Computed values

Bi₃AuCu [#11] by HSE06 → average volume per atom 26 A^3/atom
AlIn₄P₄As [#44], +3% equibiaxial strain in (010) by HSE06 → lowest q = 0 optical phonon frequency ν_opt (minus sign if imaginary) 53.89 cm^-1